monoclinic ZrTiS4Br4 (space group C2, #5) by r2SCANh -> calculated direct gap E_g,dir 1.982 eV